With OFR2, we obtain for TaRuPb2O6 (space group P4/mmm, no. 123) ((110) biaxial strain, ε = +1%) a near-Fermi-level density of states (DOS, window half-width ≈ 0.2 eV) of 0.247 states/eV per atom, a spin polarization near the Fermi level of -71.44 % and a maximum local spin moment of 0.750 μ_B.

With DFT-HSE06, we obtain for GaY4Mg3 (space group P4/mmm, no. 123) a near-Fermi-level density of states (DOS, window half-width ≈ 0.2 eV) of 0.609 states/eV per atom.

Calculations on Ga5InAg4 (space group Cm, no. 8) with DFT-r2SCAN yield a near-Fermi-level density of states (DOS, window half-width ≈ 0.2 eV) of 0.303 states/eV per atom.

Calculations on Ti3V2Mn3 (space group Immm) with SOGGA yield a near-Fermi-level density of states (DOS, window half-width ≈ 0.2 eV) of 0.939 states/eV per atom.

With r²SCAN-L, we obtain for Mn3B4 (space group Immm, no. 71) (-2.4% biaxial strain parallel to (100), zero out-of-plane strain) a near-Fermi-level density of states (DOS, window half-width ≈ 0.2 eV) of 0.536 states/eV per atom, a spin polarization near the Fermi level of 15.98 % and a maximum local spin moment of 1.864 μ_B. Experimentally, unstrained Mn3B4 (orthorhombic, Immm) has an ordered moment of 2.92 μB (for Mn, 4.2 K, Mn I site).

With MGGAC, we obtain for YUO4 (space group P4/mmm) (+2.4% biaxial strain in the (001) plane) (remark: doubtful) a near-Fermi-level density of states (DOS, window half-width ≈ 0.2 eV) of 0.159 states/eV per atom and a spin polarization near the Fermi level of 100 %.

Calculations on RuCo3GeSi3 (space group R3) (-2% biaxial strain in the (0001) plane) with DFT-r2SCAN yield a near-Fermi-level density of states (DOS, window half-width ≈ 0.2 eV) of 0.330 states/eV per atom, a spin polarization near the Fermi level of -56.35 % and a maximum local spin moment of 0.417 μ_B.

With DFT-HSE06, we obtain for TiVCu (space group Cmmm) a near-Fermi-level density of states (DOS, window half-width ≈ 0.2 eV) of 0.629 states/eV per atom.

Calculations on SnFe3 (space group P6_3/mmc, no. 194) (uniaxial [1-100] strain of +0.5%) with DFT-HSE06 yield a near-Fermi-level density of states (DOS, window half-width ≈ 0.2 eV) of 0.286 states/eV per atom, a spin polarization near the Fermi level of -17.52 % and a maximum local spin moment of 2.959 μ_B. When unstrained SnFe3 (D0_19, P63/mmc) is measured, the ordered moment is 2.27 μB (for Fe, 77 K).

Calculations on CsKBi3 (space group Fmmm) with MS-PBEl yield a near-Fermi-level density of states (DOS, window half-width ≈ 0.2 eV) of 0.268 states/eV per atom.

With DFT-r2SCAN, we obtain for AgPd3Sc2 (space group P4mm, no. 99) ((001) biaxial strain, ε = -2%) a near-Fermi-level density of states (DOS, window half-width ≈ 0.2 eV) of 0.569 states/eV per atom, an E(ε) − E(0) of 6.740 meV per atom and a ⟨σ_∥⟩ (tension positive) of -2.927 GPa.

Calculations on NiPtCo2 (space group P4/mmm, no. 123) with DFT-r2SCAN yield a near-Fermi-level density of states (DOS, window half-width ≈ 0.2 eV) of 0.791 states/eV per atom, an average Fermi velocity of 3.859 10⁵ m/s, a spin polarization near the Fermi level of -63.26 % and a maximum local spin moment of 2.135 μ_B.

With r²SCAN+rVV10, we obtain for InNi2PtSc4 (space group R-3m, no. 166) a near-Fermi-level density of states (DOS, window half-width ≈ 0.2 eV) of 0.606 states/eV per atom.

Calculations on NiAg2Al3 (space group P3m1) with DFT-PBEsol yield a near-Fermi-level density of states (DOS, window half-width ≈ 0.2 eV) of 0.390 states/eV per atom.

Calculations on Au2CuIn (space group I-4m2) with DFT-PBEsol yield a near-Fermi-level density of states (DOS, window half-width ≈ 0.2 eV) of 0.295 states/eV per atom, an average Fermi velocity of 10.45 10⁵ m/s and a total-energy difference E − E_Pmmn of 7.08 meV per atom.

With DFT-PBEsol, we obtain for NiPdCo6 (space group Pmm2, no. 25) a near-Fermi-level density of states (DOS, window half-width ≈ 0.2 eV) of 0.968 states/eV per atom, a spin polarization near the Fermi level of -69.03 % and a maximum local spin moment of 1.677 μ_B.

Calculations on Zn5Cd (space group P-62m, no. 189) with DFT (LDA) yield a near-Fermi-level density of states (DOS, window half-width ≈ 0.2 eV) of 0.324 states/eV per atom.

With SCAN, we obtain for AgNb (space group P4/nmm, no. 129) a near-Fermi-level density of states (DOS, window half-width ≈ 0.2 eV) of 0.724 states/eV per atom and an average Fermi velocity of 4.205 10⁵ m/s.

With vdW-DF-C09, we obtain for TaPCl (space group Cm) (-2% biaxial strain in the (001) plane) a near-Fermi-level density of states (DOS, window half-width ≈ 0.2 eV) of 0.406 states/eV per atom, an E(ε) − E(0) of 6.385 meV per atom and a ⟨σ_∥⟩ (tension positive) of -2.489 GPa.

With MS-B86bl, we obtain for Ru3Ti2Y (space group P4/mmm, no. 123) a near-Fermi-level density of states (DOS, window half-width ≈ 0.2 eV) of 0.348 states/eV per atom.

Calculations on NiPt2PdGe2 (space group P3m1, no. 156) (under uniaxial strain of +3% in the [1-100] direction, other dimensions fixed) with DFT-PBEsol yield a near-Fermi-level density of states (DOS, window half-width ≈ 0.2 eV) of 0.424 states/eV per atom, an E(ε) − E(0) of 10.36 meV per atom and an axial stress under uniaxial loading (tensile positive) of 7.337 GPa.

With BEEF-vdW, we obtain for PtNiZr4Ge2Si2 (space group Cm, no. 8) a near-Fermi-level density of states (DOS, window half-width ≈ 0.2 eV) of 0.499 states/eV per atom.

Calculations on Sr4Tl2Ge2BiAs (space group Pm, no. 6) with DFT-r2SCAN yield a near-Fermi-level density of states (DOS, window half-width ≈ 0.2 eV) of 0.123 states/eV per atom.

Calculations on Mn2V6Hf (space group C2/m, no. 12) with DFT-r2SCAN yield a near-Fermi-level density of states (DOS, window half-width ≈ 0.2 eV) of 0.984 states/eV per atom, a VRH shear modulus G of 55.78 GPa, an aggregate Young's modulus Y (VRH) of 152.9 GPa, a Poisson's ratio from the Hill-averaged bulk and shear moduli of 0.370, a speed of sound (longitudinal, polycrystalline) of 5.755 km s⁻¹ and a speed of sound (shear waves, polycrystal) of 2.612 km s⁻¹.